PBEsol predicts that the (11-20) facet of ordered Cd0.5Hg0.5S (space group No. 160) (t_film = 6.2 Å) has a surface energy γ of 0.37 J m-2.
PBEsol gives the (100) facet of La2 Sb1 (space group No. 139) (t_film = 6.9 Å) a surface energy γ of 0.93 J m-2.
RPBE predicts that the (110) facet of B2 ScAl (t_film = 21.3 Å) (remark: doubtful: it includes the strain energy of another functional's geometry) has a surface energy γ of 1.13 J m-2.
PBE gives the (10-11) facet of Cr7 W6 (space group No. 166) (t_film = 8.2 Å) (remark: doubtful) a surface energy γ of 3.38 J m-2.